Relaxed structures from a DFT study of Y at the coincidence interface of Cu(111) with bcc Ta(110)

They can include metastable forms and reference structures, such as a clean host or a free molecule. Learned potentials proposed many of the starting structures, and made any amorphous part.

A periodic cell (Cu97Ta40Y), relaxed in r2SCAN with the first 24 atoms held:
138
Lattice="7.5846 4.379 0 -2.5282 8.7579 0 0.9129 1.7468 23.9855" pbc="T T T"
Ta 0.338 3.872 20.048
Ta 3.619 4.77 20.002
Ta 6.896 5.652 20.015
Ta 4.634 7.392 20.05
Ta -0.975 8.268 20.037
Ta 0.043 10.903 19.997
Ta 3.338 11.817 20.033
Ta 1.357 6.507 20.109
Ta 2.33 9.189 20.098
Ta 5.619 10.016 20.083
Cu 1.108 2.26 22.237
Cu 2.27 4.449 22.222
Cu 5.094 4.63 22.236
Cu 1.385 11.192 22.22
Cu 3.554 6.615 22.31
Cu 6.22 6.824 22.319
Cu 0.084 9.008 22.298
Cu 5.026 13.202 22.303
Cu 4.904 8.844 22.408
Cu 3.815 10.988 22.425
Cu 6.289 11.154 22.401
Cu 7.389 9.021 22.455
Cu 1.112 6.769 22.619
Cu 2.482 8.844 22.604
Cu 2.827 2.079 0.323
Cu 0.265 2.034 0.401
Cu 4.083 4.238 0.394
Cu 6.609 4.229 0.385
Cu -0.95 8.664 0.363
Cu 2.828 10.805 0.406
Cu 5.373 10.833 0.444
Cu 1.539 4.197 0.488
Cu 2.825 6.368 0.541
Cu 5.331 6.408 0.5
Cu 1.554 8.641 0.495
Cu 4.098 8.591 0.5
Cu -1.011 4.23 0.585
Cu 0.269 6.452 0.588
Cu 1.585 1.331 2.439
Cu 0.297 3.484 2.541
Cu 2.85 3.492 2.472
Cu 5.379 3.505 2.467
Cu 4.098 5.667 2.543
Cu 6.638 5.684 2.498
Cu 0.294 7.898 2.545
Cu 2.816 7.864 2.541
Cu 1.575 10.085 2.483
Cu 4.096 10.071 2.501
Cu 5.379 12.277 2.472
Cu -0.981 5.693 2.576
Cu 1.553 5.667 2.568
Cu 5.334 7.858 2.578
Cu 0.335 0.581 4.533
Cu 1.585 2.764 4.539
Cu 4.129 2.756 4.531
Cu 0.31 9.344 4.537
Cu 4.125 11.517 4.54
Cu 0.297 4.943 4.617
Cu 2.84 4.921 4.563
Cu 5.386 4.95 4.557
Cu -0.949 7.143 4.601
Cu 1.565 7.122 4.604
Cu 4.085 7.121 4.609
Cu 6.624 7.137 4.592
Cu 2.844 9.316 4.56
Cu 5.365 9.329 4.598
Cu 0.327 2.027 6.594
Cu 2.842 2.032 6.572
Cu 1.576 4.202 6.63
Cu 4.133 4.186 6.583
Cu 6.663 4.206 6.579
Cu 2.842 6.338 6.644
Cu -0.947 8.593 6.628
Cu 1.557 8.583 6.602
Cu 4.142 8.586 6.644
Cu 2.877 10.737 6.593
Cu 0.336 6.389 6.705
Cu 5.368 6.409 6.653
Cu 6.646 8.589 6.682
Cu 5.402 10.777 6.658
Cu 2.854 3.532 8.636
Cu 6.701 5.625 8.626
Cu 1.52 10.109 8.594
Cu 2.899 12.16 8.584
Cu 0.375 3.41 8.711
Cu 4.233 5.548 8.686
Cu 0.18 7.822 8.728
Cu -0.946 10.068 8.663
Cu 4.204 10.096 8.736
Cu 5.344 12.246 8.72
Cu 1.504 5.538 8.834
Cu -0.934 5.635 8.799
Cu 5.542 7.816 8.807
Y 2.858 7.818 9.03
Cu 5.532 4.796 10.634
Cu 1.605 11.511 10.554
Cu 0.277 9.334 10.677
Cu 1.752 2.793 10.806
Cu 6.854 6.934 10.795
Cu 5.43 13.607 10.798
Cu 0.285 4.751 10.93
Cu 3.064 5.042 10.877
Cu -1.052 7.124 10.862
Cu 5.383 9.314 10.914
Cu 3.991 11.344 10.892
Cu 1.335 6.912 11.15
Cu 4.489 7.087 11.153
Cu 2.598 9.262 11.268
Ta 0.938 1.748 13.12
Ta 1.905 4.379 13.148
Ta 5.198 5.242 13.133
Ta 1.69 11.352 13.09
Ta -0.369 6.099 13.22
Ta 2.944 6.997 13.228
Ta 6.262 7.867 13.182
Ta 0.658 8.707 13.169
Ta 4.985 12.266 13.156
Ta 4.059 9.624 13.268
Ta 3.584 4.783 15.423
Ta 6.884 5.673 15.42
Ta 0.06 10.915 15.405
Ta 3.334 11.806 15.424
Ta 0.315 3.918 15.457
Ta 1.316 6.546 15.498
Ta 4.605 7.41 15.482
Ta -0.963 8.298 15.46
Ta 2.33 9.176 15.484
Ta 5.62 10.051 15.511
Ta 0.954 1.718 17.726
Ta 1.961 4.349 17.742
Ta 5.237 5.221 17.728
Ta 1.697 11.348 17.726
Ta -0.317 6.087 17.811
Ta 2.963 6.981 17.797
Ta 6.252 7.84 17.777
Ta 0.693 8.72 17.783
Ta 3.974 9.609 17.803
Ta 4.989 12.234 17.758

A periodic cell (Cu97Ta40Y), relaxed in r2SCAN with the first 24 atoms held:
138
Lattice="7.5846 4.379 0 -2.5282 8.7579 0 0.9129 1.7468 23.9855" pbc="T T T"
Ta 0.338 3.872 20.048
Ta 3.619 4.77 20.002
Ta 6.896 5.652 20.015
Ta 4.634 7.392 20.05
Ta -0.975 8.268 20.037
Ta 0.043 10.903 19.997
Ta 3.338 11.817 20.033
Ta 1.357 6.507 20.109
Ta 2.33 9.189 20.098
Ta 5.619 10.016 20.083
Cu 1.108 2.26 22.237
Cu 2.27 4.449 22.222
Cu 5.094 4.63 22.236
Cu 1.385 11.192 22.22
Cu 3.554 6.615 22.31
Cu 6.22 6.824 22.319
Cu 0.084 9.008 22.298
Cu 5.026 13.202 22.303
Cu 4.904 8.844 22.408
Cu 3.815 10.988 22.425
Cu 6.289 11.154 22.401
Cu 7.389 9.021 22.455
Cu 1.112 6.769 22.619
Cu 2.482 8.844 22.604
Cu 2.81 2.108 0.325
Cu 0.252 2.062 0.406
Cu 4.064 4.264 0.388
Cu 6.591 4.256 0.384
Cu -0.969 8.692 0.363
Cu 2.808 10.831 0.404
Cu 5.354 10.86 0.441
Cu 1.521 4.228 0.491
Cu 2.807 6.401 0.547
Cu 5.312 6.437 0.498
Cu 4.079 8.618 0.505
Cu 1.536 8.669 0.487
Cu -1.028 4.259 0.584
Cu 0.245 6.48 0.588
Cu 1.559 1.381 2.452
Cu 0.269 3.537 2.544
Cu 2.812 3.553 2.471
Cu 5.346 3.553 2.461
Cu 4.067 5.713 2.532
Cu 6.609 5.736 2.494
Cu 2.78 7.92 2.546
Cu 0.261 7.956 2.538
Cu 1.539 10.136 2.484
Cu 4.058 10.12 2.501
Cu 5.345 12.327 2.469
Cu -1.026 5.742 2.58
Cu 1.514 5.726 2.567
Cu 5.304 7.91 2.577
Cu 0.296 0.651 4.536
Cu 1.545 2.841 4.547
Cu 4.064 2.844 4.511
Cu 5.345 5.014 4.544
Cu 4.076 11.587 4.534
Cu 0.238 5.021 4.612
Cu 2.78 5.019 4.565
Cu -0.992 7.227 4.583
Cu 1.511 7.21 4.612
Cu 4.037 7.18 4.586
Cu 6.585 7.21 4.587
Cu 0.282 9.414 4.568
Cu 2.791 9.39 4.574
Cu 5.297 9.39 4.614
Cu 0.278 2.123 6.592
Cu 2.789 2.126 6.599
Cu 1.508 4.313 6.616
Cu 4.037 4.319 6.557
Cu 6.619 4.278 6.579
Cu 5.324 6.472 6.608
Cu -0.967 8.694 6.639
Cu 2.77 10.872 6.568
Cu 5.349 10.877 6.632
Cu 0.259 6.494 6.692
Cu 2.762 6.481 6.657
Cu 4.04 8.619 6.653
Cu 1.546 8.67 6.684
Cu 6.555 8.691 6.686
Cu 5.252 3.673 8.545
Cu 2.776 3.63 8.63
Cu 6.624 5.734 8.595
Cu 1.479 1.441 8.699
Cu 0.293 3.561 8.679
Cu 4.039 5.839 8.652
Cu 5.416 7.853 8.745
Cu 1.364 10.114 8.671
Cu 5.387 12.417 8.701
Cu -0.87 5.749 8.821
Cu 1.55 5.711 8.765
Cu 0.245 7.939 8.788
Cu 2.681 7.837 8.869
Y 4.027 10.133 9.012
Cu 5.339 5.046 10.53
Cu 4.018 2.883 10.57
Cu 6.721 7.117 10.739
Cu 1.612 2.875 10.79
Cu 0.099 9.478 10.805
Cu 5.204 13.707 10.842
Cu 0.39 4.906 10.864
Cu 2.956 5.149 10.853
Cu -1.086 7.287 10.889
Cu 4.242 7.373 10.928
Cu 1.399 7.102 10.969
Cu 2.477 9.27 11.159
Cu 5.598 9.457 11.153
Cu 3.773 11.626 11.238
Ta 0.962 1.693 13.127
Ta 1.974 4.306 13.139
Ta 5.263 5.163 13.069
Ta 1.707 11.263 13.114
Ta -0.271 6.032 13.198
Ta 2.962 6.929 13.177
Ta 6.241 7.797 13.187
Ta 0.69 8.642 13.21
Ta 4.013 9.552 13.24
Ta 5.121 12.188 13.259
Ta 0.338 3.872 15.449
Ta 3.626 4.737 15.407
Ta 6.898 5.629 15.406
Ta 0.077 10.878 15.425
Ta 3.362 11.755 15.446
Ta 1.355 6.494 15.485
Ta 4.614 7.362 15.464
Ta -0.922 8.252 15.493
Ta 2.355 9.125 15.495
Ta 5.646 9.991 15.498
Ta 0.957 1.702 17.731
Ta 1.976 4.33 17.738
Ta 5.248 5.2 17.721
Ta 1.707 11.33 17.738
Ta -0.302 6.063 17.814
Ta 2.977 6.959 17.786
Ta 6.261 7.823 17.765
Ta 0.706 8.698 17.79
Ta 3.987 9.588 17.809
Ta 5.002 12.21 17.764

A periodic cell (Cu97Ta40Y), relaxed in r2SCAN with the first 24 atoms held:
138
Lattice="7.5846 4.379 0 -2.5282 8.7579 0 0.9129 1.7468 23.9855" pbc="T T T"
Ta 0.338 3.872 20.048
Ta 3.619 4.77 20.002
Ta 6.896 5.652 20.015
Ta 4.634 7.392 20.05
Ta -0.975 8.268 20.037
Ta 0.043 10.903 19.997
Ta 3.338 11.817 20.033
Ta 1.357 6.507 20.109
Ta 2.33 9.189 20.098
Ta 5.619 10.016 20.083
Cu 1.108 2.26 22.237
Cu 2.27 4.449 22.222
Cu 5.094 4.63 22.236
Cu 1.385 11.192 22.22
Cu 3.554 6.615 22.31
Cu 6.22 6.824 22.319
Cu 0.084 9.008 22.298
Cu 5.026 13.202 22.303
Cu 4.904 8.844 22.408
Cu 3.815 10.988 22.425
Cu 6.289 11.154 22.401
Cu 7.389 9.021 22.455
Cu 1.112 6.769 22.619
Cu 2.482 8.844 22.604
Cu 2.837 2.058 0.328
Cu 0.277 2.008 0.4
Cu 4.094 4.214 0.396
Cu 6.615 4.205 0.382
Cu -0.941 8.637 0.361
Cu 2.836 10.783 0.41
Cu 5.384 10.808 0.444
Cu 1.549 4.17 0.483
Cu 2.834 6.344 0.534
Cu 5.34 6.385 0.499
Cu 1.565 8.618 0.5
Cu 4.107 8.567 0.501
Cu -0.997 4.207 0.58
Cu 0.278 6.427 0.593
Cu 1.608 1.276 2.436
Cu 0.32 3.437 2.536
Cu 2.868 3.453 2.477
Cu 5.395 3.462 2.472
Cu 4.114 5.626 2.54
Cu 6.655 5.641 2.493
Cu 2.836 7.822 2.544
Cu 0.313 7.852 2.547
Cu 1.592 10.043 2.492
Cu 4.112 10.027 2.506
Cu 5.39 12.234 2.462
Cu -0.969 5.642 2.584
Cu 1.571 5.621 2.561
Cu 5.361 7.818 2.571
Cu 0.36 0.517 4.527
Cu 1.622 2.678 4.52
Cu 4.15 2.706 4.54
Cu 4.141 11.458 4.54
Cu 0.324 4.87 4.606
Cu 2.866 4.876 4.575
Cu 5.408 4.894 4.557
Cu -0.949 7.083 4.577
Cu 1.593 7.055 4.597
Cu 4.133 7.073 4.595
Cu 6.66 7.075 4.592
Cu 0.352 9.259 4.556
Cu 2.867 9.252 4.573
Cu 5.379 9.257 4.624
Cu 0.368 1.939 6.596
Cu 1.621 4.079 6.594
Cu 4.154 4.149 6.609
Cu 0.309 6.317 6.632
Cu 2.922 6.319 6.635
Cu 1.629 8.447 6.646
Cu -0.917 8.509 6.619
Cu 0.375 10.665 6.569
Cu 2.889 10.675 6.588
Cu 4.165 12.889 6.573
Cu 5.433 6.328 6.651
Cu 4.154 8.497 6.69
Cu 6.684 8.508 6.699
Cu 5.386 10.691 6.661
Cu 2.999 3.267 8.596
Cu 6.752 5.506 8.644
Cu 1.656 9.85 8.62
Cu 2.948 12.088 8.579
Cu 0.285 7.822 8.704
Cu -0.898 9.996 8.652
Cu 5.403 12.133 8.706
Cu 0.292 3.265 8.759
Cu -1.034 5.55 8.769
Cu 4.332 5.544 8.763
Cu 5.443 7.738 8.796
Cu 2.99 7.806 8.813
Cu 4.116 9.947 8.766
Y 1.656 5.524 8.988
Cu 1.713 11.322 10.537
Cu 5.639 4.64 10.681
Cu 0.322 9.274 10.684
Cu 1.806 2.761 10.793
Cu -0.954 7.024 10.796
Cu 5.525 13.558 10.777
Cu 6.745 6.815 10.855
Cu 4.264 7.025 10.937
Cu 5.379 9.203 10.908
Cu 4.115 11.253 10.864
Cu 2.732 9.066 10.971
Cu 0.191 4.605 11.117
Cu 3.298 4.805 11.146
Cu 1.44 6.933 11.241
Ta 0.882 1.808 13.11
Ta 5.229 5.315 13.143
Ta 1.67 11.434 13.076
Ta 4.968 12.315 13.136
Ta 1.869 4.423 13.214
Ta -0.372 6.177 13.216
Ta 6.184 7.934 13.204
Ta 0.69 8.794 13.167
Ta 3.962 9.687 13.201
Ta 2.984 7.043 13.261
Ta 3.583 4.821 15.445
Ta 6.874 5.715 15.427
Ta -0.97 8.333 15.441
Ta 0.041 10.957 15.394
Ta 3.327 11.848 15.422
Ta 0.285 3.958 15.475
Ta 1.306 6.591 15.503
Ta 4.589 7.463 15.499
Ta 2.317 9.221 15.475
Ta 5.592 10.096 15.491
Ta 0.948 1.732 17.725
Ta 5.235 5.234 17.737
Ta 1.692 11.368 17.725
Ta 1.955 4.364 17.752
Ta -0.324 6.107 17.811
Ta 2.956 6.998 17.802
Ta 6.246 7.859 17.779
Ta 0.688 8.738 17.772
Ta 3.963 9.631 17.798
Ta 4.989 12.25 17.752

A periodic cell (Cu97Ta40Y), relaxed in r2SCAN with the first 24 atoms held:
138
Lattice="7.5846 4.379 0 -2.5282 8.7579 0 0.9129 1.7468 23.9855" pbc="T T T"
Ta 0.338 3.872 20.048
Ta 3.619 4.77 20.002
Ta 6.896 5.652 20.015
Ta 4.634 7.392 20.05
Ta -0.975 8.268 20.037
Ta 0.043 10.903 19.997
Ta 3.338 11.817 20.033
Ta 1.357 6.507 20.109
Ta 2.33 9.189 20.098
Ta 5.619 10.016 20.083
Cu 1.108 2.26 22.237
Cu 2.27 4.449 22.222
Cu 5.094 4.63 22.236
Cu 1.385 11.192 22.22
Cu 3.554 6.615 22.31
Cu 6.22 6.824 22.319
Cu 0.084 9.008 22.298
Cu 5.026 13.202 22.303
Cu 4.904 8.844 22.408
Cu 3.815 10.988 22.425
Cu 6.289 11.154 22.401
Cu 7.389 9.021 22.455
Cu 1.112 6.769 22.619
Cu 2.482 8.844 22.604
Cu 2.789 2.131 0.325
Cu 0.234 2.085 0.407
Cu 4.045 4.288 0.392
Cu 6.57 4.276 0.383
Cu -0.99 8.714 0.36
Cu 2.788 10.854 0.401
Cu 5.332 10.881 0.443
Cu 1.507 4.253 0.501
Cu 2.785 6.428 0.547
Cu 5.291 6.457 0.491
Cu 4.058 8.645 0.505
Cu 1.511 8.691 0.488
Cu -1.048 4.282 0.58
Cu 0.225 6.505 0.583
Cu 1.521 1.423 2.452
Cu 0.237 3.58 2.543
Cu 2.784 3.594 2.492
Cu 5.306 3.594 2.467
Cu 4.022 5.768 2.528
Cu 6.572 5.774 2.488
Cu 0.212 7.996 2.542
Cu 2.735 7.969 2.544
Cu 1.502 10.183 2.482
Cu 4.017 10.163 2.505
Cu 5.302 12.365 2.469
Cu -1.062 5.783 2.574
Cu 1.479 5.771 2.57
Cu 5.266 7.944 2.559
Cu 0.238 0.706 4.529
Cu 5.269 5.088 4.518
Cu 4.013 11.644 4.545
Cu 1.501 2.897 4.557
Cu 4.029 2.899 4.556
Cu 0.191 5.083 4.604
Cu 2.733 5.087 4.571
Cu -1.069 7.273 4.596
Cu 1.44 7.278 4.609
Cu 3.967 7.268 4.582
Cu 6.539 7.261 4.567
Cu 5.239 9.429 4.584
Cu 0.232 9.486 4.556
Cu 2.728 9.461 4.59
Cu 6.491 4.389 6.542
Cu 0.224 2.175 6.589
Cu 2.759 2.208 6.633
Cu 1.452 4.396 6.61
Cu 3.974 4.397 6.583
Cu 2.68 6.58 6.639
Cu 5.219 6.587 6.565
Cu 6.503 8.738 6.631
Cu -1.031 8.777 6.61
Cu 5.236 10.883 6.625
Cu 0.155 6.582 6.702
Cu 3.949 8.742 6.68
Cu 1.457 8.762 6.687
Cu 2.749 10.931 6.658
Cu 6.444 5.979 8.544
Cu 5.065 3.63 8.616
Cu 0.21 3.662 8.631
Cu 3.958 5.923 8.623
Cu 1.491 1.586 8.693
Cu 2.655 3.755 8.675
Cu 1.455 5.854 8.734
Cu 5.218 8.122 8.695
Cu -1 5.761 8.773
Cu 0.293 8.044 8.823
Cu 2.716 7.986 8.818
Cu 1.412 10.22 8.762
Cu 3.841 10.111 8.886
Y 5.187 12.41 8.946
Cu 5.224 5.144 10.504
Cu 6.53 7.327 10.585
Cu 3.8 3.048 10.722
Cu 1.368 2.973 10.815
Cu 0.266 5.079 10.828
Cu 2.826 5.256 10.813
Cu 0.032 9.643 10.849
Cu 1.477 7.243 10.927
Cu 4.144 7.479 10.91
Cu 5.379 9.706 10.948
Cu 2.512 9.441 10.997
Cu 7.525 5.202 11.141
Cu -0.915 7.457 11.14
Cu 3.64 11.615 11.151
Ta 2.002 4.263 13.127
Ta 5.305 5.108 13.066
Ta 6.312 7.759 13.096
Ta 1.091 1.629 13.229
Ta -0.28 5.98 13.23
Ta 3.015 6.869 13.173
Ta 0.776 8.59 13.197
Ta 4.022 9.488 13.197
Ta 1.754 11.215 13.183
Ta 5.075 12.118 13.243
Ta 0.355 3.842 15.426
Ta 3.651 4.711 15.41
Ta 6.921 5.591 15.419
Ta 4.661 7.33 15.44
Ta 1.381 6.457 15.487
Ta -0.898 8.205 15.489
Ta 2.393 9.081 15.49
Ta 5.651 9.952 15.492
Ta 0.113 10.842 15.456
Ta 3.388 11.717 15.469
Ta 0.968 1.683 17.734
Ta 1.98 4.318 17.74
Ta 5.259 5.189 17.727
Ta 1.719 11.315 17.747
Ta -0.292 6.049 17.806
Ta 2.993 6.944 17.78
Ta 6.274 7.807 17.755
Ta 0.721 8.678 17.798
Ta 4.001 9.57 17.804
Ta 5.015 12.193 17.775

A periodic cell (Cu97Ta40Y), relaxed in r2SCAN with the first 24 atoms held:
138
Lattice="7.5846 4.379 0 -2.5282 8.7579 0 0.9129 1.7468 23.9855" pbc="T T T"
Ta 0.338 3.872 20.048
Ta 3.619 4.77 20.002
Ta 6.896 5.652 20.015
Ta 4.634 7.392 20.05
Ta -0.975 8.268 20.037
Ta 0.043 10.903 19.997
Ta 3.338 11.817 20.033
Ta 1.357 6.507 20.109
Ta 2.33 9.189 20.098
Ta 5.619 10.016 20.083
Cu 1.108 2.26 22.237
Cu 2.27 4.449 22.222
Cu 5.094 4.63 22.236
Cu 1.385 11.192 22.22
Cu 3.554 6.615 22.31
Cu 6.22 6.824 22.319
Cu 0.084 9.008 22.298
Cu 5.026 13.202 22.303
Cu 4.904 8.844 22.408
Cu 3.815 10.988 22.425
Cu 6.289 11.154 22.401
Cu 7.389 9.021 22.455
Cu 1.112 6.769 22.619
Cu 2.482 8.844 22.604
Cu 2.821 2.107 0.32
Cu 0.267 2.061 0.405
Cu 4.081 4.262 0.388
Cu 6.606 4.253 0.384
Cu -0.956 8.689 0.363
Cu 2.823 10.824 0.401
Cu 5.37 10.858 0.443
Cu 1.538 4.226 0.491
Cu 2.825 6.398 0.539
Cu 5.328 6.433 0.495
Cu 4.093 8.615 0.501
Cu 1.548 8.663 0.492
Cu -1.014 4.258 0.582
Cu 0.26 6.478 0.591
Cu 1.582 1.374 2.45
Cu 0.298 3.535 2.537
Cu 2.844 3.547 2.476
Cu 5.372 3.539 2.452
Cu 4.097 5.715 2.533
Cu 6.638 5.73 2.488
Cu 2.805 7.912 2.541
Cu 1.553 10.133 2.473
Cu 4.085 10.111 2.5
Cu 5.369 12.318 2.474
Cu -0.995 5.739 2.585
Cu 1.553 5.724 2.557
Cu 0.279 7.945 2.553
Cu 5.331 7.905 2.569
Cu 0.333 0.642 4.535
Cu 1.588 2.836 4.543
Cu 4.11 2.825 4.526
Cu 5.387 4.99 4.514
Cu 2.802 9.394 4.541
Cu 4.113 11.566 4.541
Cu 0.312 5.026 4.586
Cu 2.837 5.017 4.569
Cu -0.974 7.202 4.626
Cu 1.551 7.201 4.614
Cu 4.077 7.19 4.59
Cu 6.631 7.201 4.567
Cu 0.299 9.402 4.571
Cu 5.34 9.385 4.609
Cu 0.336 2.129 6.59
Cu 2.845 2.104 6.6
Cu 1.595 4.316 6.62
Cu 4.115 4.28 6.556
Cu 6.673 4.26 6.555
Cu 5.377 6.431 6.564
Cu 4.031 8.681 6.606
Cu 6.671 8.689 6.607
Cu 2.841 10.849 6.597
Cu 0.311 6.486 6.705
Cu 2.833 6.493 6.674
Cu -0.96 8.667 6.668
Cu 1.545 8.667 6.651
Cu 5.36 10.812 6.721
Cu 2.869 3.546 8.623
Cu 5.404 3.617 8.563
Cu 4.026 5.656 8.639
Cu 6.788 5.674 8.569
Cu 1.607 1.379 8.701
Cu 0.456 3.561 8.704
Cu 1.581 10.156 8.669
Cu 1.593 5.739 8.802
Cu -0.853 5.863 8.832
Cu 2.685 7.927 8.793
Cu 0.29 8.007 8.781
Cu 3.998 10.23 8.807
Cu 5.376 12.265 8.758
Y 5.352 7.954 8.906
Cu 5.507 5.106 10.523
Cu 4.174 2.977 10.578
Cu 1.779 2.929 10.81
Cu 0.339 9.559 10.78
Cu 5.417 13.701 10.793
Cu 0.377 4.94 10.868
Cu 3.068 5.175 10.923
Cu 6.961 7.063 10.925
Cu -0.872 7.352 10.923
Cu 2.774 9.323 10.916
Cu 3.987 11.581 10.901
Cu 1.56 7.147 10.965
Cu 5.503 9.648 11.123
Cu 4.392 7.311 11.302
Ta 0.972 1.701 13.142
Ta 5.227 5.189 13.069
Ta 1.682 11.282 13.086
Ta 1.933 4.314 13.154
Ta -0.31 6.074 13.207
Ta 6.231 7.865 13.224
Ta 0.691 8.665 13.169
Ta 3.963 9.586 13.23
Ta 5.052 12.206 13.169
Ta 2.901 6.923 13.296
Ta 3.607 4.746 15.414
Ta 6.883 5.642 15.403
Ta 0.061 10.882 15.422
Ta 3.344 11.774 15.413
Ta 0.316 3.883 15.466
Ta 1.311 6.506 15.516
Ta 4.599 7.38 15.501
Ta -0.953 8.264 15.464
Ta 2.33 9.146 15.487
Ta 5.611 10.016 15.495
Ta 0.949 1.7 17.73
Ta 1.963 4.33 17.748
Ta 5.244 5.203 17.724
Ta 1.7 11.337 17.725
Ta -0.318 6.073 17.812
Ta 2.966 6.964 17.801
Ta 6.251 7.827 17.774
Ta 0.693 8.708 17.788
Ta 3.972 9.597 17.808
Ta 4.992 12.214 17.754

A periodic cell (Cu97Ta40Y), relaxed in r2SCAN with the first 24 atoms held:
138
Lattice="7.5846 4.379 0 -2.5282 8.7579 0 0.9129 1.7468 23.9855" pbc="T T T"
Ta 0.338 3.872 20.048
Ta 3.619 4.77 20.002
Ta 6.896 5.652 20.015
Ta 4.634 7.392 20.05
Ta -0.975 8.268 20.037
Ta 0.043 10.903 19.997
Ta 3.338 11.817 20.033
Ta 1.357 6.507 20.109
Ta 2.33 9.189 20.098
Ta 5.619 10.016 20.083
Cu 1.108 2.26 22.237
Cu 2.27 4.449 22.222
Cu 5.094 4.63 22.236
Cu 1.385 11.192 22.22
Cu 3.554 6.615 22.31
Cu 6.22 6.824 22.319
Cu 0.084 9.008 22.298
Cu 5.026 13.202 22.303
Cu 4.904 8.844 22.408
Cu 3.815 10.988 22.425
Cu 6.289 11.154 22.401
Cu 7.389 9.021 22.455
Cu 1.112 6.769 22.619
Cu 2.482 8.844 22.604
Cu 2.82 2.092 0.327
Cu 0.259 2.041 0.4
Cu 4.072 4.25 0.395
Cu 6.599 4.239 0.383
Cu -0.958 8.674 0.362
Cu 2.817 10.817 0.406
Cu 5.367 10.844 0.438
Cu 1.532 4.21 0.494
Cu 2.815 6.383 0.549
Cu 5.315 6.421 0.495
Cu 4.086 8.601 0.506
Cu 1.544 8.651 0.493
Cu -1.022 4.24 0.584
Cu 0.257 6.46 0.591
Cu 1.576 1.347 2.445
Cu 0.285 3.492 2.531
Cu 2.835 3.52 2.486
Cu 5.36 3.526 2.468
Cu 6.614 5.706 2.482
Cu 0.276 7.918 2.544
Cu 1.558 10.108 2.486
Cu 4.083 10.094 2.494
Cu 5.362 12.294 2.464
Cu -1.006 5.705 2.583
Cu 1.536 5.689 2.572
Cu 4.079 5.691 2.552
Cu 2.796 7.888 2.552
Cu 5.313 7.878 2.584
Cu 0.303 0.616 4.501
Cu 4.104 2.794 4.542
Cu 4.106 11.549 4.537
Cu 1.579 2.786 4.55
Cu 0.272 4.939 4.582
Cu 2.811 4.977 4.594
Cu 5.359 4.981 4.552
Cu -0.984 7.165 4.592
Cu 1.54 7.153 4.609
Cu 4.05 7.157 4.636
Cu 6.6 7.157 4.581
Cu 5.322 9.348 4.631
Cu 0.302 9.366 4.551
Cu 2.839 9.363 4.55
Cu 2.849 2.032 6.619
Cu 0.31 2.071 6.58
Cu 1.558 4.238 6.631
Cu 6.637 4.244 6.565
Cu 4.091 4.255 6.583
Cu 0.276 6.369 6.621
Cu 5.34 6.431 6.634
Cu -1.002 8.649 6.584
Cu 1.606 8.639 6.588
Cu 2.866 10.802 6.594
Cu 2.779 6.435 6.742
Cu 4.082 8.601 6.727
Cu 6.592 8.601 6.658
Cu 5.36 10.806 6.696
Cu 2.855 3.504 8.612
Cu 6.679 5.701 8.59
Cu 2.834 12.284 8.562
Cu 1.514 1.46 8.696
Cu 0.297 3.559 8.677
Cu 4.146 5.667 8.707
Cu 1.667 10.149 8.682
Cu -1.055 5.598 8.775
Cu 5.415 7.813 8.787
Cu 4.071 10.011 8.816
Cu 5.205 12.215 8.752
Cu 1.662 5.566 8.873
Cu 2.993 7.807 8.916
Y 0.317 7.895 8.909
Cu 4.106 2.909 10.58
Cu 5.531 4.897 10.583
Cu 1.635 3.002 10.759
Cu 6.781 7.01 10.756
Cu 5.41 13.641 10.77
Cu 0.224 4.893 10.879
Cu 3.09 5.072 10.93
Cu 5.364 9.348 10.919
Cu 0.211 9.722 10.945
Cu 3.928 11.395 10.929
Cu -1.132 7.116 11.023
Cu 4.317 7.191 11.015
Cu 2.602 9.194 10.991
Cu 1.493 6.908 11.177
Ta 0.95 1.72 13.097
Ta 5.212 5.222 13.088
Ta 1.71 11.281 13.097
Ta 1.942 4.339 13.153
Ta -0.32 6.061 13.241
Ta 6.238 7.86 13.152
Ta 0.717 8.644 13.191
Ta 4.011 9.6 13.207
Ta 4.987 12.247 13.188
Ta 2.998 6.965 13.271
Ta 0.318 3.895 15.441
Ta 3.606 4.753 15.422
Ta 6.888 5.652 15.401
Ta 0.063 10.884 15.4
Ta 3.339 11.781 15.436
Ta 1.335 6.518 15.513
Ta 4.622 7.393 15.487
Ta -0.954 8.27 15.463
Ta 2.35 9.153 15.492
Ta 5.614 10.026 15.494
Ta 0.954 1.707 17.72
Ta 1.964 4.336 17.741
Ta 5.243 5.207 17.729
Ta 1.697 11.337 17.724
Ta -0.314 6.074 17.811
Ta 2.969 6.969 17.8
Ta 6.259 7.828 17.766
Ta 0.694 8.709 17.787
Ta 3.982 9.6 17.805
Ta 4.994 12.223 17.761
